pseudomorphic V on Nb(110), 1 monolayer
functional: r2SCAN+rVV10
electronic work function (EWF): 3.61 eV
min. distance, first deposited layer to substrate niobium atoms: 2.62 Å
mean Bader charge per first-layer atom: 0.07 e
absolute value of the Hirshfeld-projected spin moment per atom, top layer: 2.28 μ_B
top-layer d-band centroid relative to the Fermi energy: 0.67 eV

isolated Ag⁰–Hg⁰ atom pair, lowest electronic state found, head-on collision, by centre-of-mass energy
functional: scalar-relativistic CCSD(T)
remark: not checked against measurements
distance of closest approach at 1 eV: 2.230 Å
distance of closest approach at 3 eV: 2.047 Å
distance of closest approach at 10 eV: 1.804 Å
distance of closest approach at 30 eV: 1.559 Å
distance of closest approach at 100 eV: 1.272 Å

LiF(100), ligand transfer F* + Al(CH3)3 → CH3* + AlF(CH3)2, which hands CH3 to a top Li atom (originally bonded to 5 F), 1.18 nm² cell
functional: r2SCAN+rVV10
remark: not checked against measurements
pre-reaction adsorption energy, negative for a bound state: -1.23 eV

gaseous BuPO3H2, name: butylphosphonic acid
functional: binary-encounter-Bethe (BEB) theory on Hartree-Fock orbitals with an ωB97M-V threshold
remark: not checked against measurements
maximum total EI cross section: 17.1 Å²
peak position of the electron-impact ionization cross section: 85 eV